DFT results

HfSnGe₄Si₂O₁₆ in Cm, No. 8, (100) biaxial strain, ε = -1% by DFT (r2SCAN) → largest Ge–ligand distance in the first coordination shell 1.921 Å, (100) out-of-plane strain 0.763 %
Ta₃VO₁₀ in Pm, No. 6, under biaxial strain of +1.6% in the (001) plane, other dimensions fixed by DFT (PBEsol) → mean in-plane stress σ_∥ (positive = tensile) 5.791 GPa